First-principles data

formula, case, method, remark, result
gas-phase oxidative addition Ir(EtCp) + H2O → IrH(EtCp)(OH), -, r2SCAN-D4//ωB97X-D3(BJ), the same calculation in ωB97M-V missed its lab check on activation energies; strong spin-orbit coupling is left out, "activation enthalpy at 298 K (from separated reactants, singlet path) -75.9 kJ/mol"
homogeneous gas-phase silylation step SiH₃Cl + SiH₄ → Si₂H₆ + HCl, -, ωB97M-V//ωB97X-D3(BJ), not checked against measurements, "activation enthalpy at 298 K (from separated reactants, singlet path) 245.3 kJ/mol"
gas-phase reaction Pt(iPr-amd)2 + H2O → Pt(OH)(iPr-amd) + HiPr-amd, "iPr-amd: N,N'-diisopropylacetamidinato", ωB97M(2)//PBE0-D3(BJ), not checked against measurements; the saddle lies below the separated products; the barrier from the reactants' complex may be much higher, "activation enthalpy at 298 K (one step, from separated reactants) 67.6 kJ/mol"
gas-phase protolysis MoOF4 + HN(CH3)2 → MoO(N(CH3)2)F3 + HF, -, PBE0-D3(BJ)//ωB97X-D3(BJ), the same calculation in ωB97M-V missed its lab check on activation energies, "activation enthalpy at 298 K (from separated reactants, singlet path) 18.7 kJ/mol"
the gas-phase ligand exchange SiBr4 + Si2H6 → SiHBr3 + SiH3SiH2Br, -, PW6B95-D3(BJ)//ωB97X-D3(BJ), not checked against measurements, "activation enthalpy at 298 K (from separated reactants, singlet path) 158.1 kJ/mol"
formation of CoH(NH₂)(CO)₃ from Co(CO)₃ and NH₃ by gas-phase oxidative addition, -, PBE0-D3(BJ)//ωB97X-D3(BJ), the same calculation in ωB97M-V missed its lab check on activation energies, "activation enthalpy at 298 K (from separated reactants, doublet path) 90.3 kJ/mol"
gas-phase reaction Ru(dmpd)2 + H2 → Ru(dmpd)H + Hdmpd, "dmpd: 2,4-dimethylpentadienyl", PBE0-D3(BJ), not checked against measurements; the saddle lies below the separated products; oxidative addition wasn't searched, "activation enthalpy at 298 K (one step, from separated reactants) 99.5 kJ/mol; activation entropy at 298 K and 1 bar (one step, from separated reactants) -107 J/(mol K)"
gas-phase reaction CH3C(O)OH + Si(NH2)4 → NH3 + Si(NH2)3(OC(O)(CH3)), second reactant: a molecular model of an amino group; surface modeled: silicon nitride, PBE0-D3(BJ)//ωB97X-D3(BJ), not checked against measurements, "activation enthalpy at 298 K (from separated reactants, singlet path) -25.4 kJ/mol"
the gas-phase silylation TiCpCl3 + SiH4 → Ti(SiH3)Cl3 + CpH, -, r2SCAN-D4//ωB97X-D3(BJ), not checked against measurements, "activation enthalpy at 298 K (from separated reactants, singlet path) 244.2 kJ/mol"
gas-phase reaction ReO3(OiPr) → ReO3H + Me2CO, -, ωB97M-V//PBE0-D3(BJ), not checked against measurements, activation enthalpy at 298 K (one step) 209.9 kJ/mol; Gibbs energy of activation at 298 K and 1 bar (one step) 214 kJ/mol; Gibbs energy of activation at 500 K and 1 bar (one step) 216 kJ/mol; Gibbs energy of activation at 700 K and 1 bar (one step) 217 kJ/mol
gas-phase reaction GaH2(OtBu) → GaH2(OH) + Me2C=CH2, -, CCSD(T)//PBE0-D3(BJ), not checked against measurements, activation enthalpy at 298 K (one step) 253.2 kJ/mol
formation of IrH(NH₂)Cl₃ from IrCl₃ and NH₃ by gas-phase oxidative addition, -, PW6B95-D3(BJ)//ωB97X-D3(BJ), the same calculation in ωB97M-V missed its lab check on activation energies; strong spin-orbit coupling is left out, "activation enthalpy at 298 K (from separated reactants, triplet path) -8.6 kJ/mol"
the gas-phase reaction Si(CH3)3(N(CH3)2) + SiH(NH2)3 → SiH(CH3)3 + Si(NH2)3(N(CH3)2), second reactant: a molecular model of a hydride on nitride; surface modeled: silicon nitride, PBE0-D3(BJ)//ωB97X-D3(BJ), not checked against measurements, "activation enthalpy at 298 K (from separated reactants, singlet path) 90.0 kJ/mol"
gas-phase reaction TiCl3(NHMe) → TiHCl3 + HN=CH2, -, PBE0-D3(BJ), not checked against measurements; the saddle lies below the separated products, activation enthalpy at 298 K (one step) 215.3 kJ/mol; activation entropy at 298 K and 1 bar (one step) -12 J/(mol K)
gas-phase reaction Zr(CH3O)(MeCp)2(CH3) → Zr(cyclo[C(CH2)CHCHCHCH])(MeCp)(CH3) + CH3OH, -, RPBE//PBE0-D3(BJ), the same calculation in ωB97M-V missed its lab check on main-group barriers, activation enthalpy at 298 K (one step) 181.5 kJ/mol
gas-phase reaction BHBr2 → BBr + HBr, -, RPBE//ωB97M-V, the same calculation in ωB97M-V missed its lab check on main-group barriers; the saddle lies below the separated products, activation enthalpy at 298 K (one step) 291.7 kJ/mol
gas-phase reaction Ru(C6H6) + C6H5OH → RuH(OC6H5)(C6H6), "second reactant: a molecular model of a phenolic hydroxyl; surface modeled: an oxidised carbon mask, or a resist", PBE0-D3(BJ)//ωB97X-D3(BJ) (ωB97X-V for some structures), "not checked against measurements; another of the model's groups binds in the highest saddle, which may lie too low", "activation enthalpy at 298 K (from separated reactants, singlet path) -55.1 kJ/mol"
the gas-phase protolysis Co(tmeda)Cl2 + HI → Co(tmeda)ClI + HCl, tmeda: tetramethylethylenediamine, ωB97M-V//ωB97X-D3(BJ), this method missed its lab check on activation energies, "activation enthalpy at 298 K (from separated reactants, quartet path) 4.3 kJ/mol"
gas-phase reaction GaCl2(NHiPr) → GaHCl2 + HN=CMe2, -, PBE0-D3(BJ), not checked against measurements, activation enthalpy at 298 K (one step) 140.1 kJ/mol; activation entropy at 298 K and 1 bar (one step) -12 J/(mol K)
gas-phase reaction BF3 + H2O → BF2(OH) + HF, -, CCSD(T)//PBE0-D3(BJ), not checked against measurements; the barrier from the reactants' complex may be much higher, "activation enthalpy at 298 K (one step, from separated reactants) 71.0 kJ/mol"
gas-phase reaction SiMe3(OMe) + NH3 → SiMe3(NH2) + MeOH, -, ωB97M(2)//PBE0-D3(BJ), not checked against measurements; the barrier from the reactants' complex may be much higher, "activation enthalpy at 298 K (one step, from separated reactants) 146.1 kJ/mol"
gas-phase conversion of SiF₄ to SiF₃OCH₃ via protonolysis by CH₃OH with release of HF, -, PBE0-D3(BJ)//ωB97X-D3(BJ), the same calculation in ωB97M-V missed its lab check on activation energies, "activation enthalpy at 298 K (from separated reactants, singlet path) 71.5 kJ/mol"
gas-phase reaction Ti(OMe)3(OtBu) → Ti(OH)(OMe)3 + Me2C=CH2, -, PBE0-D3(BJ), not checked against measurements, activation enthalpy at 298 K (one step) 219.9 kJ/mol; activation entropy at 298 K and 1 bar (one step) 1 J/(mol K)
gas-phase reaction Sc(Me-amd)3 → Sc(CH3NC(CH2)NCH3)(Me-amd) + HMe-amd, "HMe-amd: N,N'-dimethylacetamidine, Me-amd: N,N'-dimethylacetamidinate", PBE0-D3(BJ), the same calculation in ωB97M-V missed its lab check on main-group barriers; the saddle lies below the separated products, activation enthalpy at 298 K (one step) 158.9 kJ/mol; activation entropy at 298 K and 1 bar (one step) -59 J/(mol K)
the gas-phase reaction Bi(OMe)3 → BiH(OMe)2 + HCHO, -, PBE0-D3(BJ), not checked against measurements, activation enthalpy at 298 K (one step) 161.8 kJ/mol; activation entropy at 298 K and 1 bar (one step) 9 J/(mol K)
gas-phase reaction Ta(NEtMe)5 + NH3 → Ta(NH2)(NEtMe)4 + HNEtMe, -, PBE0-D3(BJ), not checked against measurements; the barrier from the reactants' complex may be much higher, "activation enthalpy at 298 K (one step, from separated reactants) 21.9 kJ/mol; activation entropy at 298 K and 1 bar (one step, from separated reactants) -170 J/(mol K)"
gas-phase reaction PH2(NiPr2) → PH2(NHiPr) + propene, -, CCSD(T)//PBE0-D3(BJ), not checked against measurements, activation enthalpy at 298 K (one step) 279.7 kJ/mol
the gas-phase protolysis TiCpCl3 + CH3OH → Ti(CH3O)CpCl2 + HCl, -, ωB97M-V//ωB97X-D3(BJ), this method missed its lab check on activation energies, "activation enthalpy at 298 K (from separated reactants, singlet path) 30.1 kJ/mol"
gas-phase reaction SnEt4 + HF → SnEt3F + C2H6, -, ωB97M(2)//PBE0-D3(BJ), not checked against measurements; the barrier from the reactants' complex may be much higher, "activation enthalpy at 298 K (one step, from separated reactants) 86.8 kJ/mol"
gas-phase conversion of SiH(CH₃)₃ to SiI(CH₃)₃ via protonolysis by HI with release of H₂, -, r2SCAN-D4//ωB97X-D3(BJ), the same calculation in ωB97M-V missed its lab check on activation energies, "activation enthalpy at 298 K (from separated reactants, singlet path) 103.5 kJ/mol"
formation of MoH(NH₂)I₄ from MoI₄ and NH₃ by gas-phase oxidative addition, -, PBE0-D3(BJ)//ωB97X-D3(BJ), the same calculation in ωB97M-V missed its lab check on activation energies, "activation enthalpy at 298 K (from separated reactants, triplet path) 169.9 kJ/mol"
gas-phase conversion of SiHCl₃ to SiHCl₂NHN(CH₃)₂ via protonolysis by (CH₃)₂NNH₂ with release of HCl, -, PW6B95-D3(BJ)//ωB97X-D3(BJ), the same calculation in ωB97M-V missed its lab check on activation energies, "activation enthalpy at 298 K (from separated reactants, singlet path) 49.2 kJ/mol"